r²SCAN ΔSCF on r²SCAN+rVV10 geometries gives a surface Hf atom (bonded to 6 O, and to F of the adsorbate; 1.4 Å below the adsorbate-free surface's top heavy atom) beside intact adsorbed XeF2 on bare monoclinic HfO2(-111) (coverage 0.76 per nm²) (remark: its lab check passed, but had no case like this; its calibration, in a metal, may not carry over; at best metastable, as a reacted form is lower; less sure for a transition metal in a compound) an EB(Hf 4f7/2) (adsorbate-free surface E_vac = 0, calibrated to one experimental line) of 21.75 eV.